{"formula": "reaction CF3C(O)2CHC(CF3)O* → hfac* + O* on Ir(211)", "case": "hfac: hexafluoroacetylacetonate", "xc": "rev-vdW-DF2", "remark": "not checked against measurements", "energy change of the surface reaction, each species adsorbed on its own [eV]": -1.03}
{"formula": "decomposition of surface-bound CF₂C(O)O to surface-bound CFC(O)O and fluorine adatom on Cu(111)", "xc": "rev-vdW-DF2", "remark": "not checked against measurements", "energy change of the surface reaction, each species adsorbed on its own [eV]": 0.12}